Computed values

r²SCAN predicts that Si-for-Rh substitution at the Σ5 (310)[001] symmetric tilt grain boundary in RhAl of CsCl type (areal solute density 1/0.84 nm⁻²) (remark: not checked against measurements; the solute relaxes over 1 Å off that site) has a segregation energy from a substitutional site in bulk RhAl (negative if bound) (most stable site) of -2.60 eV.